Simulation summary

r²SCAN+rVV10 run on hexagonal Ti (0001)/hexagonal perovskite Ba5Ta4O15 (0001) (remark: this method failed a lab check: work of separation) finished: interface separation energy = 1.90 J/m²
r²SCAN+rVV10 run on λ-NdBO3 (011)/TiO2 (101) [P42/mnm], fit 2 finished: interface separation energy = 1.26 J/m², shortest interatomic distance across the interface = 1.86 angstrom, dipole potential step across the interface = -2.54 eV
r²SCAN+rVV10 run on P-421m AgYTe2(100) on P63/mmc WSe2(0001) finished: interface separation energy = 0.188 J/m², shortest interatomic distance across the interface = 3.68 angstrom, dipole potential step across the interface = -0.0576 eV
r²SCAN+rVV10 run on rhombohedral CaPtF6 (01-12)/hexagonal InN (10-10) finished: interface separation energy = 0.918 J/m², shortest interatomic distance across the interface = 2.21 angstrom, dipole potential step across the interface = 0.699 eV